Calculated properties

crystal; system; theory; remark; result
a-In–Ga–Zn–O with cation ratio In:Ga:Zn = 10:1:1; "In atom (neighbours O at 2.08, 2.12, 2.14, 2.17 and 2.26 Å; nearest metal Zn at 2.92 Å; 2.4 Å from the defect) at an O vacancy (charge +2; the missing O was bonded to 4 In; nearest metals In at 2.1 Å, In at 2.4 Å, In at 2.4 Å, In at 2.7 Å and In at 3.6 Å)"; HSE06 on r2SCAN geometries; "such values missed their lab check, which had only other elements; a learned potential made the glass"; "C_Q(¹¹⁵In) -256 MHz; asymmetry parameter η of the electric field gradient tensor 0.28"
Zr(NEtMe)4 adsorbed on hydroxylated rutile SnO2(110), with 4.7 terminal OH and 4.7 bridging OH per nm²; molecularly adsorbed at 0.58 per nm²; r2SCAN+rVV10; "the gap nearly closes, so it's sensitive to the cell and method; at best metastable, as a reacted form is lower in r2SCAN+rVV10"; "shortest Zr_ads–O_surf bond distance 2.36 Å; closest H···N hydrogen-bonding contact, surface O-H as donor 1.95 Å; largest change in zirconium-nitrogen bond length on adsorption 0.138 Å; largest change in carbon-nitrogen bond length on adsorption 0.011 Å; largest change in carbon-hydrogen bond length on adsorption -0.011 Å"
a-In–Ga–Zn–O with cation ratio In:Ga:Zn = 2:1:3; "O atom (bonded to 1 Ga and 2 Zn; 2.79 Å from the defect) at an O vacancy with two H 3.6 and 3.9 Å away (charge +2; as one H on metal and a hydroxyl; the missing O was bonded to 1 In and 3 Zn; the metals nearest to the vacant site are Zn at 1.7 Å, Zn at 2.2 Å, Zn at 2.2 Å, In at 2.5 Å and Zn at 3.0 Å)"; HSE06 on r2SCAN geometries; "such values missed their lab check; a learned potential made the glass"; C_Q (e²qQ/h) of ¹⁷O -3.84 MHz
tin-doped o-HfO2 (Pbcn), dopant content 6.25% of cation sites; coherent with the (111) plane of the polar phase at +2% biaxial strain, in its own most stable orientation, one SQS supercell (Hf30Sn2O64); r2SCAN+rVV10; -; "volume per cation 35.72 Å3; σ∥ (mean in-plane stress, tensile positive) 0.5 GPa"
gallium phosphide; Zn_Ga center, defect charge of -1; DFT (r2SCAN); "such values missed their lab check, which had only other elements; one k-point can split like atoms by about 0.3 eV"; "initial-state contribution to the P 2p XPS binding-energy shift from the pristine crystal, averaged over 4 atoms 2.3 Å from the defect centre -0.65 eV; initial-state contribution to the Ga 2p XPS binding-energy shift from the pristine crystal, averaged over 11 atoms 3.8 Å from the defect centre -0.35 eV"
V_Si-4H complex near the HfO2/Si(001) interface; top interface HfO2/Si(001), no. 1, 3.1 Å on the Si side; hybrid DFT (HSE06); "one site in one model; its depth differs with its charge; this method missed its lab check"; Fermi-contact term A_iso for Si-29, atom of highest spin density, q = +1 -271.6 MHz
O vacancy with added F near the interface of SiO2 on the polar faces of 4H-SiC (model 3); 0.8 Å from interface 1 on the amorphous SiO2 side, Si-face (0001) 4H-SiC/SiO2 interface; hybrid DFT (HSE06); "one site in one model; its depth differs with its charge; not checked against measurements"; binding energy (positive if bound) relative to interstitial F 3.1 Å into the amorphous SiO2 (Fermi level at the VBM of 4H-SiC) 4.34 eV
gallium arsenide; W_Ga center, total magnetic moment 2 μB for q = +1 and 1 μB for q = 0; hybrid DFT (HSE06); "the spin is unsure; from an extrapolated curve; such barriers missed their lab check, and real ones can be far lower"; classical activation energy for electron capture at charge +1, from the CC diagram 0.44 eV